First-principles data

[DD-RSH-CAM] Al2MgO4 spinel in Fd-3m, Pd at an interstitial site: nearest-neighbor Pd-O distance (charge state +3) = 1.96 Å, nearest-neighbor Pd-O distance (charge state +2) = 2.04 Å, nearest-neighbor Pd-O distance (charge state +1) = 1.88 Å, nearest-neighbor Pd-O distance (charge state 0) = 1.90 Å, nearest-neighbor Pd-O distance (charge state -2) = 2.22 Å
[PBEsol on r2SCAN geometries] Ag_Ta substitutional defect in amorphous Ir45Ta55, avg. over sites (remark: not checked against measurements; a learned potential made the glass; only 2 sites gave a value): E_sub (vs. bulk Ag and bulk Ta) = 1.47 eV